| Crystal | System | Functional | Remark | log10 of the reaction rate per free site in s⁻¹ from the gas phase at 1 Torr and 25 °C | log10 of the reaction rate per free site in s⁻¹ from the gas phase at 1 Torr and 250 °C | log10 of the reaction rate per free site in s⁻¹ from the gas phase at 1 Torr and 600 °C | Base-10 logarithm of the first-order rate constant in s⁻¹ for reaction of the adsorbed reactant at 25 °C | Base-10 logarithm of the first-order rate constant in s⁻¹ for reaction of the adsorbed reactant at 250 °C | Base-10 logarithm of the first-order rate constant in s⁻¹ for reaction of the adsorbed reactant at 600 °C |
|---|---|---|---|---|---|---|---|---|---|
| Si(110):H (1 H per top Si) | etch step (*Si)(*SiH)2Si(OH) + H2O(g) → (*SiH)2Si(OH)2 + *SiH (H2O breaking the Si-Si back bond), 1.25 nm² surface cell | transition-state theory on r2SCAN+rVV10 | this method missed its lab check on barriers | -16.3 | -8.2 | -3.7 | -12.4 | -1.9 | 3.6 |